Simulation summary

amorphous InGaZnO4, Zn atom (bonded to 4 O; 3.72 Å from the defect) at an O vacancy (charge +2; the missing O was bonded to 3 In and 1 Zn; nearest metals In at 2.2 Å, Zn at 2.3 Å, In at 2.4 Å, In at 2.6 Å and Ga at 3.1 Å) / r2SCAN (remark: such values missed their lab check; a learned potential made the glass) / ⁶⁷Zn NQCC (C_Q) 22.1 MHz / asymmetry η_Q of the quadrupole coupling tensor 0.86